[HSE06] polar orthorhombic HfO2 in Pca21, no. 29, lanthanum–zirconium defect pair (La_Hf–Zr_Hf), charge 0, spin 1/2, about C1 symmetry, nucleus: Hf with 7 O at 2.01 to 2.32 Å, 2.09 Å from the atom with the most spin (remark: a lower, rearranged state exists; the electron may be partly the host's own; the isotropic part lacks core polarization): principal ¹⁷⁷Hf hyperfine value (smallest in size) = -22.7 MHz, principal ¹⁷⁷Hf hyperfine value (middle in size) = -24.0 MHz, principal ¹⁷⁷Hf hyperfine value (largest in size) = -26.5 MHz
[transition-state theory on RPBE//r2SCAN+rVV10] α-cristobalite SiO2(101) with 4.9 single Si-OH groups per nm², reaction O-Si(OEt)3* → O-SiH(OEt)2* + MeCH=O (β-hydride elimination; following O-H* + Si(OEt)4 → O-Si(OEt)3* + EtOH; the grafted Si is bonded to one O of the surface), 1.63 nm² supercell (remark: not checked against measurements): log10 of the rate constant of crossing the barrier in s⁻¹ (100 °C) = -25.7, log10 of the rate constant of crossing the barrier in s⁻¹ (200 °C) = -17.5, log10 of the rate constant of crossing the barrier in s⁻¹ (300 °C) = -12.2, log10 of the rate constant of crossing the barrier in s⁻¹ (400 °C) = -8.4